| Compound | Case | Functional | Remark | Result |
|---|---|---|---|---|
| bare Si(100), with buckled dimers (p(2×2)) | band of the rock of CH3 bonded to Si (mixed with the antisymmetric Si-C stretch of CH3 bonded to Si; the 3rd highest in wavenumber of 3 such; 2 modes per cell) at the reacting site after the step SiMe3(NMe2) → SiMe3* + NMe2*, 1.2 nm² cell | PBEsol | the product may have lower forms | harmonic band position averaged over modes with intensities as weights 674 cm^-1 |
| a-SiO2 with 4.1 surface OH sites per nm² | band of the wag of CH2 bonded to two C (one mode per cell) at the reacting site after the step O-H* + Si(nPr)Cl3 → O-Si(nPr)Cl2* + HCl, 1.5 nm² cell | rev-vdW-DF2 | such values missed their lab check in r2SCAN+rVV10; one small patch, and a learned potential made the glass; the product may have lower forms | harmonic frequency 1321 cm^-1 |